formula & method & remark & lowest hopping diffusion barrier [eV] & adatom–surface atom exchange barrier, Eex [eV] \\
\hline
a single Co adatom on one layer of pseudomorphic Ru on Mo(110) & r²SCAN+rVV10 & not checked against measurements; the adatom is partly embedded, or the surface buckles under it; probably depends on the cell's size; the added element's arrangement is assumed & 0.529 & 0.752 \\